{"formula": "monoclinic GaAl₂N₂Sb", "sg": "Cm", "xc": "DFT-LDA", "remark": "doubtful: it includes the strain energy of another functional's geometry", "heat of formation [eV/atom]": -0.75}
{"formula": "monoclinic IO₂F", "sg": "Cc", "case": "+2% biaxial strain in the (010) plane", "xc": "GW (G₀W₀@r2SCAN)", "calculated Eg [eV]": 4.01}